Simulation summary

According to r²SCAN+rVV10, MoO2Cl2 adsorbed on bare Ru(0001) (1.01 nm² cell) (remark: the adsorbed molecule has a nearly broken bond) has a minimum Mo(molecule)–Ru(surface) distance of 2.47 Å, a minimum O(molecule)–Ru(surface) distance of 2.05 Å, a minimum Cl(molecule)–Ru(surface) distance of 2.52 Å, a maximum Mo-Cl bond elongation upon adsorption of 22 % and an adsorbate net charge from Bader analysis of -1.21 e.